Calculated properties

crystal	space group	system	lab value	functional	remark	result
ordered Si0.5Ge0.5	R3m, No. 160	under biaxial strain of +2.4% in the (0001) plane	-	Tersoff (force field)	-	E(ε) − E(0) 14.65 meV/atom; average in-plane stress (σxx + σyy)/2 (tensile > 0) 4.439 GPa
Cd2Hg2Se3Te	Pm	+6.75% shear strain between [100] and [001]	-	DFT (PBEsol)	-	E(ε) − E(0) 4.963 meV/atom; shear stress τ 0.780 GPa
body-centered cubic nickel	-	-	Ni (bcc, Im-3m): saturation moment per atom = 0.52 μB (film, grown on GaAs(100), thickness up to 3.5 nm)	DFT (LDA)	-	total magnetic moment per atom 0.4 μB/atom
tin monoxide	-	nanosheet	-	DFT (r2SCAN)	-	electron affinity χ 2.4 eV
Ni3Co2Fe	C2/m, No. 12	P = 20 GPa	-	DFT (PBEsol)	-	lattice parameter a 7.702 angstrom; unit-cell parameter b 3.361 angstrom; unit-cell parameter c 4.828 angstrom; crystal density 9.885 g/cm3; mean nearest-neighbour (NN) spacing 2.372 angstrom; shortest Ni nearest-neighbour distance 2.375 angstrom
NiPtCoFe	Pmmm, No. 47	-	-	rSCAN	doubtful: it includes the strain energy of another functional's geometry	formation energy per atom -0.2 eV/atom
germanium carbide	P63/mmc, No. 194	-	-	rev-vdW-DF2	-	formation energy per atom 0.8 eV/atom
MoZrS4	-	nanosheet	-	RPBE	-	E_vac − EF 6.0 eV